Crystal & Space group & Case & Theory & Remark & Result & observed \\
\hline
Ru5NiGe3Si3 & Imm2 & - & DFT-LDA & - & DOS within ~0.4 eV of EF 0.432 states/eV per atom & - \\
Mo3ReS8 & P-6m2 & +1% uniaxial strain parallel to [11-20] & GFN1-xTB (tight binding) & - & DOS within ~0.4 eV of EF 0.201 states/eV per atom; strain energy 0.587 meV/atom; applied uniaxial stress (σ > 0 for tension) 1.067 GPa & - \\
Mo4S5SeTe2 & P3m1 & pressure: 2 GPa & PBE+D3(BJ) & - & DOS within ~0.4 eV of EF 0.115 states/eV per atom & - \\
SnW3Se6Te2 & Pm & - & DFT (PBE) & - & DOS within ~0.4 eV of EF 0.257 states/eV per atom & - \\
SnGeGaSb3Te8 & Pm & -1.2% uniaxial strain parallel to [010] & PBE+D3(BJ) & - & DOS within ~0.4 eV of EF 0.394 states/eV per atom; applied uniaxial stress (σ > 0 for tension) -0.556 GPa & - \\
MnAl & Pm-3m & - & r2SCAN meta-GGA & not the ground state; doubtful & DOS within ~0.4 eV of EF 1.091 states/eV per atom & - \\
Pt2Si & Pnma & - & r2SCAN meta-GGA & - & DOS within ~0.4 eV of EF 0.151 states/eV per atom & - \\
HfTi5Si6 & Pmmm & pressure: 10 GPa & r2SCAN meta-GGA & - & DOS within ~0.4 eV of EF 0.494 states/eV per atom & - \\
VSi5C6 & P-4m2 & pressure: 7.5 GPa & DFT (PBEsol) & - & DOS within ~0.4 eV of EF 0.186 states/eV per atom & - \\
Ge3Si5C4 & Pm & +2.4% biaxial strain in (100), no Poisson relaxation & DFT-LDA & - & DOS within ~0.4 eV of EF 0.169 states/eV per atom & - \\
Pd3Co3GeSi2 & P-6 & treated as non-magnetic & PW91 & doubtful & DOS within ~0.4 eV of EF 0.932 states/eV per atom & - \\
NbSi3C2Ge2 & P3m1 & - & r2SCAN meta-GGA & - & DOS within ~0.4 eV of EF 0.364 states/eV per atom & - \\
Hf2WTiO8 & Cmm2 & -3.6% uniaxial strain along [001], other dimensions held & optB88-vdW & - & DOS within ~0.4 eV of EF 0.367 states/eV per atom; spin polarization around the Fermi energy 39.19 %; highest spin moment of any atom 0.867 μ_B & - \\
Fe & I4/mmm & +6.75% [100]/[001] shear strain & DFT (PBE) & - & DOS within ~0.4 eV of EF 1.300 states/eV per atom; highest spin moment of any atom 1.587 μ_B; strain energy 24.87 meV/atom; shearing stress 11.07 GPa & unstrained Fe (fcc, Fm-3m): ordered moment 0.7 μB (for Fe, metastable fcc phase) \\
HfZr2N3 & C2/m & Immm order & DFT-LDA & - & DOS within ~0.4 eV of EF 0.313 states/eV per atom & - \\
LaThRu6B4 & P6/mmm & -3% (10-10) biaxial strain & LDA (VWN) & - & DOS within ~0.4 eV of EF 0.709 states/eV per atom & - \\